Simulation summary

(101)-oriented α-cristobalite SiO2 with 4.9 single surface silanol groups per square nanometer, etch step (*CH2)Si(CH3)3 + H2O(g) → *CH3 + Si(CH3)3(OH)(g) (H2O breaking the last Si-C back bond), simulation box with 1.63 nm² in-plane area
functional: r2SCAN+rVV10
change in zero-point energy from the adsorbed reactant to the transition state: -0.05 eV
zero-point vibrational energy (ZPVE) contribution to the transition state energy relative to isolated reactants: 0.05 eV
zero-point contribution to the adsorption energy of the reactant: 0.11 eV
zero-point energy correction to the reaction energy from separated reactants to separated products: 0.04 eV